First-principles data

Q: What does HSE06 give for the (10-10) surface of Cs2Sb2Al2O7 (P-3m1) (9.9 Å film)?
A: The surface energy σ is 1.0 J m⁻².

Task: estimate the optB88-vdW result for tetragonal HfSe4 (P4/mcc).
Answer: mean atomic volume 25 A^3/atom

Task: estimate the PBEsol result for Mg3Y3Hg3TlIn2 (Imm2).
Answer: ΔE_f -0.5 eV per atom

Task: estimate the PET-OMAD-S (machine-learned potential) result for orthorhombic CuY2Se (Cmcm).
Answer: mean atomic volume 22 A^3/atom